Simulation summary

Task: estimate the PBE+D3(BJ) result for a sheet of tetragonal CO2V2 [I-4m2] (2 monolayers).
Answer: cleavage energy 0.46 J m-2

Task: estimate the r²SCAN+D3(BJ) result for a sheet of 3R-InSe (2 monolayers).
Answer: cleavage energy 0.26 J m-2